crystal & symmetry & method & result \\
\hline
monoclinic Al2CaBr8 & C2/c, monoclinic & r²SCAN+rVV10 & nearest-neighbour Al–Br distance 2.26 Å; nearest-neighbour Ca–Br distance 2.89 Å \\
tetragonal ScMg2CBi & P4/mmm, tetragonal & r2SCAN meta-GGA & N_3d(E_F) of Sc in states/(eV·Sc atom) 0.17; N_2p(E_F) of C in states/(eV·C atom) 0.13; N_6s(E_F) of Bi in states/(eV·Bi atom) 0.003; N_6p(E_F) of Bi in states/(eV·Bi atom) 0.11 \\
Sc3Zr5 & Pmm2 & r2SCAN meta-GGA & Bader partial charge averaged over Sc sites 0.78 e; Bader partial charge averaged over Zr sites -0.47 e \\
monoclinic BiAg3Y2Se6 & C2/m, monoclinic & r2SCAN meta-GGA & m_e* (DOS) 1.0 mₑ; conduction-band effective DOS at 300 K 2.6e+19 cm⁻³; energy separation between the two lowest conduction bands 0.62 eV; m_h* 0.32 mₑ; m_h* (DOS) 1.1 mₑ; N_v at 300 K 3e+19 cm⁻³ \\
monoclinic NbScLaNaO6 & C2/m, monoclinic & HSE06 hybrid DFT & calculated E_gap 4.7 eV \\
monoclinic Al3Cu2Ca4 & C2/m, monoclinic & r2SCAN meta-GGA & N_3d(E_F) of Ca in states/(eV·Ca atom) 0.47; N_3d(E_F) of Cu in states/(eV·Cu atom) 0.090; N_3p(E_F) of Al in states/(eV·Al atom) 0.43 \\
tetragonal Al8Fe4Hf & I4/mmm, tetragonal & r2SCAN meta-GGA & modulus of the Hf atomic spin moment with SO coupling 0.23 Bohr magnetons; modulus of the Fe atomic spin moment with SO coupling 1.87 Bohr magnetons; total spin mag. moment incl. SO coupling 6.38 μB per formula unit \\
TaVI6 & P-31m & r²SCAN+U+rVV10 & formation energy from the elements -0.6 eV atom⁻¹ \\